DFT results

anti-NiAs-type NNb, -0.75% uniaxial strain along [1-100] / HSE06 / lowest optical phonon at the zone centre (negative if imaginary) 180.8 cm⁻¹